{"formula": "AgZn2AlS4", "sg": "I-42m", "case": "Au substituting for Zn, 1 in 8", "xc": "TASK", "net spin moment of the cell [μB]": 0.992, "largest spin moment on one atom [μB]": 0.238}
{"formula": "(100)-oriented CaNaClBr2 surface", "sg": "Cmcm", "case": "4.1 Å thick film", "xc": "r2SCAN+D3(BJ)", "remark": "doubtful: it includes the strain energy of another functional's geometry", "surface energy [J/m2]": 0.34}
{"formula": "CoPdNi4", "sg": "P3m1", "case": "(11-20) surface, 6.3 Å film", "xc": "DFT (PBEsol)", "density of states within about 0.2 eV of the Fermi level [states/eV per atom]": 1.520, "spin polarisation near the Fermi level [%]": -72.58, "largest spin moment on one atom [μB]": 1.942}
{"formula": "Sr2Fe2OSe2F2", "sg": "I4/mmm", "case": "(100) surface, 4.0 Å film", "xc": "PBEsol+DMFT", "largest lasting moment of a d shell in the paramagnet [μB]": 3.802, "largest instantaneous moment of a d shell [μB]": 3.831}
{"formula": "Y2La4Sb3P", "sg": "Amm2", "xc": "r2SCAN meta-GGA", "density [g/cm³]": 6.193, "mean distance to the nearest neighbour [Å]": 3.116, "lattice constant a [Å]": 4.351, "lattice constant b [Å]": 11.72, "lattice constant c [Å]": 11.88, "mean distance from Sb to its 9 nearest neighbours [Å]": 3.337}
{"formula": "Zn3Ag2Au6", "sg": "C2/m", "case": "Mg dopant on an Ag site, sublattice concentration 1/6", "xc": "r2SCAN meta-GGA", "density of states within about 0.4 eV of the Fermi level [states/eV per atom]": 0.253}
{"formula": "AlCu2Ta", "sg": "P4/mmm", "xc": "r2SCAN meta-GGA", "lattice constant a [Å]": 2.867, "lattice constant c [Å]": 6.691}
{"formula": "PtHf2S3Se3", "case": "sheet", "xc": "r2SCAN meta-GGA", "ionization potential [eV]": 5.99}
{"formula": "(11-20)-oriented CuPt3 surface", "sg": "R-3m", "case": "8.2 Å thick film", "xc": "optPBE-vdW", "density of states within about 0.2 eV of the Fermi level [states/eV per atom]": 1.575}
{"formula": "(10-10)-oriented Ni2Pd surface", "sg": "P-3m1", "case": "9.0 Å thick film", "xc": "PET-OMat-S (machine-learned potential)", "surface energy [J/m2]": 1.66}
{"formula": "ilmenite-type zinc metasilicate", "case": "Au dopant on a Si site, sublattice concentration 1/8", "xc": "OFR2", "net spin moment of the cell [μB]": 0.999, "largest spin moment on one atom [μB]": 0.339}
{"formula": "CrSb3S8", "sg": "R-3m", "case": "neutral Cr-on-Sb antisite, 24-atom cell, from the pure elements", "xc": "rVV10", "formation energy [eV]": -1.17}
{"formula": "Ni2PdCo2", "sg": "R3m", "xc": "DFT (PBEsol)", "density of states within about 0.4 eV of the Fermi level [states/eV per atom]": 1.208, "spin polarisation near the Fermi level [%]": -66.98, "shear modulus (Hill average) [GPa]": 104.6, "Young's modulus (Hill average) [GPa]": 271.6, "elastic constant C11 [GPa]": 399.5, "elastic constant C12 [GPa]": 158.5}
{"formula": "(110)-oriented NbTiZrN3 surface", "sg": "I4mm", "case": "8.8 Å thick film", "xc": "r2SCAN meta-GGA", "work function [eV]": 2.59}
{"formula": "Pt5PdZn2", "sg": "Pbam", "case": "neutral Zn-on-Pt antisite (site 3 of 3), 32-atom cell", "xc": "r2SCAN meta-GGA", "density of states within about 0.4 eV of the Fermi level [states/eV per atom]": 0.719}
{"formula": "Rh4Cr", "case": "(110) film, around 13 Å thick, {210} surface in the parent cubic setting, substitutional Cu on the outermost Rh sites", "xc": "r2SCAN meta-GGA", "calculated band gap [eV]": 0.00}
{"formula": "Cr5BSi3", "sg": "P63/mcm", "case": "Ti dopant on a Cr site (8-fold site), sublattice concentration 1/20", "xc": "DFT (PBEsol)", "density of states within about 0.4 eV of the Fermi level [states/eV per atom]": 0.955, "spin polarisation near the Fermi level [%]": -1.72, "largest spin moment on one atom [μB]": 0.458}
{"formula": "TiHf3Te8", "sg": "R-3m", "case": "sheet, 1L", "xc": "rev-vdW-DF2", "formation energy [eV/atom]": -0.73}
{"formula": "(001)-oriented Ag8AuPt2 surface", "sg": "C2/m", "case": "12.2 Å thick film", "xc": "r2SCAN meta-GGA", "density of states within about 0.2 eV of the Fermi level [states/eV per atom]": 0.302}
{"formula": "NiAs-type titanium monosulfide", "xc": "GFN1-xTB (tight binding)", "density of states within about 0.4 eV of the Fermi level [states/eV per atom]": 3.248}
{"formula": "AlB2-type HfB2", "sg": "P6/mmm", "xc": "PET-OMat-S (machine-learned potential)", "formation energy [eV/atom]": -1.00, "experimental value": "formation enthalpy -80 kcal/mol (298 K)"}
{"formula": "HgCd5Mg2Te8", "sg": "Cm", "xc": "M06-SX", "calculated widest gap near the Fermi level [eV]": 1.766, "calculated gap between filled and empty levels [eV]": 1.766}
{"formula": "Al3RhCa2", "sg": "P63/mmc", "case": "neutral Ca vacancy, 36-atom cell, μi = μi(pure element)", "xc": "DFT (PBEsol)", "formation energy [eV]": 2.29}
{"formula": "PtHfSe3Te", "sg": "Cm", "xc": "r2SCAN+D3(BJ)", "lattice constant a [Å]": 25.88, "lattice constant b [Å]": 3.765, "lattice constant c [Å]": 6.271, "density [g/cm³]": 8.180, "mean distance to the nearest neighbour [Å]": 2.569, "β of the conventional cell [°]": 101.2}